First-principles data

Calculations on a calcium diiodide(001) slab (Pnnm) (13.7 Å thick film) with DFT-LDA (remark: doubtful: it includes the strain energy of another functional's geometry) yield a surface energy per unit area of 0.34 J/m².

Calculations on a (11-20)-oriented surface of gallium aluminum nitride (GaAlN$_{2}$) (P3m1) (7.9 Å thick film) with PET-OMat-S (machine-learned potential) yield a surface energy per unit area of 1.96 J/m².

Calculations on a (110)-oriented surface of Fe-Pt-Pd compound Fe$_{2}$PtPd (P4/mmm) (5.8 Å thick film) with EAM (force field) yield a surface energy per unit area of 2.18 J/m².

With DFT (PBEsol), we obtain for a hcp technetium(10-10) slab (P6$_{3}$/mmc) (9.4 Å thick film) a surface energy per unit area of 2.92 J/m².

Calculations on the (001) surface of CoNiSi2 (P21) (13.4 Å film) with DFT (PBE) yield a surface energy per unit area of 1.21 J/m².

Calculations on a (110)-oriented surface of Ag-Co-Al compound AgCoAl (I4mm) (10.2 Å thick film) with DFT (PBEsol) yield a surface energy per unit area of 1.76 J/m².

With DFT (PBE), we obtain for an Al2 Ge1 Lu2 Si1(100) slab (Imm2) (5.9 Å thick film) (remark: doubtful: it includes the strain energy of another functional's geometry) a surface energy per unit area of 1.09 J/m².

Calculations on a Pb3 Se1 Sn1 Te3(110) slab (P4/mmm) (12.9 Å thick film) with SevenNet-0 (machine-learned potential) yield a surface energy per unit area of 0.11 J/m².